Crystal & System & Functional & Remark & Fermi level, counted upwards from the conduction band minimum, at which the ion takes two electrons and parts into a neutral O vacancy and a distant ion (charge +1) [eV] \\
\hline
F on O's site in amorphous In-Ga-Zn oxide (In:Ga:Zn = 2:1:1) & at an O site originally bonded to Zn at 1.94 Å, In at 2.12 Å, In at 2.14 Å, In at 2.19 Å & HSE06 (relaxed in HSE06) & a learned potential made the glass; not checked against measurements; one site in one model & 0.61 \\